## Eu2IrIn (Fm-3m)
r2SCAN meta-GGA results
E$_f$: -0.33 eV per atom

## Cs$_2$V$_2$HBr$_5$ (Amm2)
r2SCAN+U results
E$_f$: -1.38 eV per atom

## CsCuFe$_2$S$_4$ (cesium copper iron sulfide) (Cm)
r2SCAN meta-GGA results
E$_f$: -0.76 eV per atom

## magnesium difluoride (P4$_2$/mmc)
DFT (PBE) results
E$_f$: -3.31 eV per atom
experiment: MgF2 (sellaite, P42/mnm): formation enthalpy -1124.2 kJ/mol, or -3.884 eV/atom (298 K)